Calculated properties

Au₂FePd₆ in C2/m by r2SCAN -> incompressibility 178 GPa
B₂CLa in R3̄m by r2SCAN -> incompressibility 142 GPa
NbVCo in Amm2 by r2SCAN -> incompressibility 195 GPa
ordered KTe₀.₅Se₁.₅ in P2₁/c by r²SCAN+rVV10 -> incompressibility 13 GPa
Ba₃Cu₃Si₂ in R3̄m by r2SCAN -> incompressibility 46 GPa
Eu₂Ge₃Li in Pnnm by r2SCAN -> incompressibility 48 GPa
CrB-type ScSi in Cmcm by r2SCAN -> incompressibility 107 GPa
Rh₂Zr in Pnma by r2SCAN -> incompressibility 203 GPa
MnSe₇Y₄ in Cm by r²SCAN+rVV10 -> incompressibility 68 GPa
La3RuIn3Ge2 in P-62m by r2SCAN -> incompressibility 74 GPa
C₂H₃KN₈O₂ in P1̄ by r²SCAN+rVV10 -> incompressibility 26 GPa
In₂Pt₂Zn in P3̄m1 by r2SCAN -> incompressibility 134 GPa
Nb3CP in Cmcm by r2SCAN -> incompressibility 235 GPa
AgCuF₄ in I4/mcm by r2SCAN -> incompressibility 65 GPa
Ba₃MgNbO₉Ta in P3m1 by r2SCAN -> incompressibility 144 GPa
CaScSe₄Y₂ in P2/m by r2SCAN -> incompressibility 75 GPa
PtU in Cmcm by r2SCAN -> incompressibility 116 GPa
GeSeTe₃Zr in Cmc2₁ by r²SCAN+rVV10 -> incompressibility 27 GPa
RhSn₃Y₃ in C2/m by r2SCAN -> incompressibility 82 GPa
FePt5Ga2 in Cmmm by r2SCAN -> incompressibility 221 GPa
monoclinic silicon pyrophosphate by r2SCAN -> incompressibility 69 GPa
C₃Pt₂Ti₅ in R3̄m by r2SCAN -> incompressibility 217 GPa
Mg5In6 in P-1 by r2SCAN -> incompressibility 44 GPa
strontium polonide in Fm3̄m by r²SCAN+rVV10 -> incompressibility 33 GPa